| Crystal | Symmetry | Case | Theory | Remark | Result |
|---|---|---|---|---|---|
| the gas-phase dissociative electron attachment e⁻ + Si(vinyl)F → Si(vinyl)⁻ + F | - | - | CCSD(T)//ωB97X-D3(BJ) | not checked against measurements | E$_{th}$ (thermochemical, 0 K) 5.19 eV |
| pristine Ru(0001) | - | (cyclopentadienyl)tris(dimethylamido)hafnium adsorbed on a full inhibitor layer of 2,2,6,6-tetramethyl-3,5-heptanedione (enol) (bound by Hthd → C11H19O2* + ½ H2; 1.9 per nm²), A = 1.57 nm² per cell | r²SCAN+rVV10 | not checked against measurements | energy of molecular adsorption, with negative values meaning bound -0.70 eV |
| hexagonal La$_2$O$_3$ | P-3m1 | Zr at the La position, net spin moment: 1 μB for charge 0, 0 μB for charge -1 | HISS | such values missed their lab check | vertical optical ionization energy, electron to the conduction band, initial charge state -1 1.34 eV |
| Pt5SiSb | P4/mmm | r2SCAN structure | PBEsol | - | ballistic conductance per unit area across the (001) plane 0.513 ×10¹⁵ S/m²; ballistic conductance per unit area across the (100) plane 0.363 ×10¹⁵ S/m²; ballistic conductance per unit area across the (110) plane 0.392 ×10¹⁵ S/m²; ballistic conductance per unit area across the (101) plane 0.436 ×10¹⁵ S/m²; ballistic conductance per unit area across the (111) plane 0.423 ×10¹⁵ S/m² |